## the reaction C2H2* → CHC* + H* on Si/Ti-terminated C54-TiSi2(131) (axes a < b < c)
RPBE//rev-vdW-DF2 results
remark: not checked against measurements
reaction energy with each species adsorbed separately: 0.77 eV

## CuCl(110), ligand transfer Cl* + CH3COOH → CH3COO* + HCl, which hands CH3COO to a top Cu atom (originally bonded to 3 Cl), 1.60 nm² cell
rev-vdW-DF2//r2SCAN+rVV10 results
remark: not checked against measurements; the ligand ends on another atom; the product has a lower form; the whole slab distorted, so it may not be the real surface
reaction energy at infinite separation of both reactants and products: 0.80 eV

## (101) surface of α-cristobalite SiO₂ with 4.9 Q³ silanols per nm², reaction O-AlMeCl* + H2O → O-AlMe(OH)* + HCl (co-reactant's ligand exchange; following O-H* + AlMe2Cl → O-AlMeCl* + CH4; the grafted Al is bonded to one O and one OH of the surface), 1.63 nm² supercell
rev-vdW-DF2//r2SCAN+rVV10 results
remark: not checked against measurements
energy of reaction ΔEr (reactants and products both separated): 0.13 eV
E(adsorbed products before desorption) − E(separated reactants): -0.14 eV
desorption energy E_des of the gaseous product: 0.27 eV

## N₂H₄* decomposition to 2 NH₂* on the acetylacetonate-covered Ir(211) surface (1.6 ligands/nm²), 1.82 nm² cell, acac: acetylacetonate
rev-vdW-DF2 results
remark: not checked against measurements; the layer rearranges into a higher form than its reference, and a lower one may exist; the layer has a lower arrangement that the search missed; the search may have missed a lower arrangement of the layer
reaction energy with each species adsorbed separately: -2.06 eV

## reaction Pt(CH3)3(Cp)* → Pt(CH3)3* + (Cp)* on Pt(111)
r2SCAN+rVV10//rev-vdW-DF2 results
remark: this method puts whole depositions too far uphill
reaction energy with each species adsorbed separately: -2.70 eV

## the reaction N2* → 2 N* on Al/Co-terminated CoAl(110) precovered with 5.5 Al(CH3) per nm², 0.91 nm² cell
optB88-vdW//rev-vdW-DF2 results
remark: not checked against measurements
reaction energy with each species adsorbed separately: 0.04 eV

## CH₂CHCHCH(ads) → CH₂CHCCH(ads) + H(ads) on the Rh(100) surface
r2SCAN+rVV10//rev-vdW-DF2 results
remark: not checked against measurements
reaction energy with each species adsorbed separately: -0.44 eV

## the reaction RuH2(PF3)2* → RuH(PF3)2* + H* on Al/Ru-terminated RuAl(110)
rev-vdW-DF2 results
remark: this method puts whole depositions too far uphill; a bond is so stretched that an adsorbate may be little more than its pieces; a ligand is bound by another atom than usual
reaction energy with each species adsorbed separately: -0.05 eV

## chlorine loss from adsorbed NiCl₂ (NiCl₂* → NiCl* + Cl*) on the Ni/Si-terminated NiSi(010) slab with bulk axes b < a < c
RPBE//rev-vdW-DF2 results
remark: this method puts whole depositions too far uphill
reaction energy with each species adsorbed separately: -0.51 eV

## amorphous In2O3, reaction In-O + H2 → In-H + H-O of one molecule with one In-O bond, at one 2.11 Å bond picked for a low transition state, with the attacked In bonded to 5 O, and the leaving O to 4 In at angles of 105°, 109° and 121° to the bond
r2SCAN on r2SCAN+rVV10 geometries results
remark: the same calculation in r2SCAN+rVV10 missed its lab check on reaction energies; a learned potential made the glass; other bonds change too; the search is unsure in glasses with a metal; reducing the cations instead may be far more favourable; the molecule falls apart with no barrier; the attacked bond doesn't fully break
reaction energy ΔE referenced to the isolated molecule and the bare glass, negative if favorable: -0.15 eV

## TaF* → Ta* + F* step on Si-terminated TaSi₂(101̄2) carrying a preadsorbed silicon density of 15.7 per nm², surface cell area 1.53 nm²
optB88-vdW//rev-vdW-DF2 results
remark: this method puts whole depositions too far uphill; the surface itself rearranges; the layer rearranges into a lower form than its reference; an adsorbed state may be short-lived; the layer has a lower arrangement that the search missed; the layer is metastable
reaction energy with each species adsorbed separately: 0.44 eV

## clean Ta(110), reaction Me* → CH2* + H* (ligand's decomposition on a metal; following CH4 → Me* + H), 1.23 nm² surface cell
rev-vdW-DF2//r2SCAN+rVV10 results
remark: not checked against measurements
energy change of the reaction: -0.59 eV
ΔEr to the product at the lowest-energy site found: -0.83 eV

## reaction HfCpCl3* + H* → HfCl3* + CpH* on Hf/N-terminated HfN(100)
rev-vdW-DF2 results
remark: this method puts whole depositions too far uphill
reaction energy with each species adsorbed separately: 1.07 eV

## surface decomposition of AlClF₂* to AlClF* + F* on the Al termination of Ni₂Al₃(101̄1)
r2SCAN+rVV10//rev-vdW-DF2 results
remark: this method puts whole depositions too far uphill
reaction energy with each species adsorbed separately: 0.43 eV

## SiHBr₃(ads) → SiHBr₂(ads) + Br(ads) on the W(110) surface
RPBE//rev-vdW-DF2 results
remark: not checked against measurements
reaction energy with each species adsorbed separately: -3.05 eV

## surface reaction MoO₂Br₂* + SiCl₃* → MoO₂Br* + SiBrCl₃* on the mixed Mo/Si-terminated (110) surface of tetragonal MoSi₂
r2SCAN+rVV10//rev-vdW-DF2 results
remark: this method puts whole depositions too far uphill
reaction energy with each species adsorbed separately: 0.62 eV

## reaction Zr(CH3O)(MeCp)2(CH3)* → Zr(CH3O)(MeCp)2(CH2)* + H* on Al-terminated D023-ZrAl3(110)
optB88-vdW//rev-vdW-DF2 results
remark: this method puts whole depositions too far uphill
reaction energy with each species adsorbed separately: -0.64 eV

## clean Ge(001) 2×1, reaction Si2H6(g) → Si2H5* + H* (dissociative adsorption; Si2H5 goes to the Ge atom and H to the B atom) at the two atoms of one dimer (bare Ge and bare B), 2.56 nm² surface cell
r2SCAN+rVV10 results
remark: not checked against measurements; one fragment hasn't reached its own site; other bonds change too
energy of the product relative to the separated reactants: -0.76 eV

## surface decomposition of Al(CH₃)₂Cl* to Al(CH₃)₂* + Cl* on the Al termination of NiAl(100)
RPBE//rev-vdW-DF2 results
remark: this method puts whole depositions too far uphill
reaction energy with each species adsorbed separately: -0.27 eV

## vitreous LaAlO₃, reaction Al-O + CH3OH → Al-OCH3 + H-O of one molecule with one Al-O bond, at one 1.78 Å bond picked for a low transition state and for a low product, with the attacked Al bonded to 4 O, and the leaving O to 3 Al and 1 La at angles of 91°, 92° and 175° to the bond
rev-vdW-DF2 on r2SCAN+rVV10 geometries results
remark: the same calculation in r2SCAN+rVV10 missed its lab check on reaction energies; a learned potential made the glass; other bonds change too; the search is unsure in glasses with a metal; the attacked bond doesn't fully break
reaction energy ΔE referenced to the isolated molecule and the bare glass, negative if favorable: -0.32 eV

## Ge(110), with one H on each top Ge atom, etch step (*Ge)(*GeH)2Ge(NH2) + HCl(g) → (*Ge)(*GeH)GeCl(NH2) + *GeH2 (HCl breaking the Ge-Ge chain bond), 1.36 nm² cell
RPBE//r2SCAN+rVV10 results
remark: not checked against measurements
E(product) − E(separated reactants): 1.48 eV

## the reaction SiCl3CH3* → CH3* + SiCl3* on Co/Si-terminated CoSi2(110)
optB88-vdW//rev-vdW-DF2 results
remark: not checked against measurements
reaction energy with each species adsorbed separately: -0.36 eV

## the reaction ZrF* + H* → Zr* + HF* on Si-terminated ZrSi2(021) (axes c < a < b)
rev-vdW-DF2 results
remark: this method puts whole depositions too far uphill
reaction energy with each species adsorbed separately: 2.48 eV

## a-SiCN:H with 21 at.% H (modeled as Si₄₆N₃₂C₂₆H₂₈), reaction Si-C + H2 → Si-H + H-C of one molecule with one Si-C bond, attack on Si bonded to 3 N and 1 C, cleaving one typical 1.9 Å bond to C that carries 1 H and 3 Si, at 87°, 123° and 136° to that bond
PBE0-D3(BJ) on r2SCAN+rVV10 geometries results
remark: the same calculation in r2SCAN+rVV10 missed its lab check on reaction energies; the glass is a bond-switching model; this glass's gap and easiest reactions may be those of defects
reaction energy ΔE referenced to the isolated molecule and the bare glass, negative if favorable: 2.00 eV

## otherwise H-terminated Si(111), reaction F* + H* → HF(g) (recombinative desorption) at two neighbouring top atoms (Si-F and Ge-H), 1.15 nm² surface cell
RPBE//r2SCAN+rVV10 results
remark: not checked against measurements; a state with two lone dangling bonds may have a lower, spin-polarized form
E_rxn to fully separated products: 2.65 eV

## step in which adsorbed MoF₆ and adsorbed SiI₃ react to give adsorbed MoF₅ and adsorbed SiFI₃ on Si-terminated Mo₅Si₃(110)
RPBE//rev-vdW-DF2 results
remark: this method puts whole depositions too far uphill
reaction energy with each species adsorbed separately: -0.31 eV

## surface reaction CH₃CH(a) → CH₃(a) + CH(a) on (Sc,Si)-terminated ScSi(010) in the c < a < b axis convention
optB88-vdW//rev-vdW-DF2 results
remark: not checked against measurements
reaction energy with each species adsorbed separately: -0.51 eV

## CHCHCHCHCCH(ads) → CHCCHCHCHC(ads) + H(ads) on the Cu(111) surface
optB88-vdW//rev-vdW-DF2 results
remark: not checked against measurements
reaction energy with each species adsorbed separately: -0.07 eV

## fluorinated β-Ga₂O₃ (010) surface with an F coverage of 11.6 nm⁻², ligand transfer F* + SiCl2(CH3)2 → Cl* + SiFCl(CH3)2, which hands Cl to a top Ga atom (originally bonded to 3 F and 2 O), 1.37 nm² surface cell
r2SCAN+rVV10 results
remark: not checked against measurements; the ligand ends on another atom; the surface is metastable, as it has a lower form
energy change from the most tightly bound state found to the separated products: 1.11 eV

## amorphous ZnSnO3, reaction Zn-O + NH3 → Zn-NH2 + H-O of one molecule with one Zn-O bond, at one 1.96 Å bond picked for a low product, with the attacked Zn bonded to 4 O, and the leaving O to 3 Zn and 1 Sn at angles of 98°, 109° and 148° to the bond
rev-vdW-DF2 on r2SCAN+rVV10 geometries results
remark: the same calculation in r2SCAN+rVV10 missed its lab check on reaction energies; a learned potential made the glass; other bonds change too; the search is unsure in glasses with a metal; the attacked bond doesn't fully break; includes a lasting rearrangement of the glass
reaction energy ΔE referenced to the isolated molecule and the bare glass, negative if favorable: 0.24 eV

## bond scission in Si₃H₈* yielding SiH₃SiHSiH₃* + H* on Si-terminated NbSi₂(101̄2) after adsorption of an additional 13.7 Si atoms nm⁻², surface cell area 1.53 nm²
r2SCAN+rVV10//rev-vdW-DF2 results
remark: not checked against measurements; the layer has a lower arrangement that the search missed
reaction energy with each species adsorbed separately: -1.18 eV

## CH₃OH(ads) → CH₂OH(ads) + H(ads) on HfSi(210) (Si termination, b < c < a setting)
r2SCAN+rVV10//rev-vdW-DF2 results
remark: not checked against measurements
reaction energy with each species adsorbed separately: 0.75 eV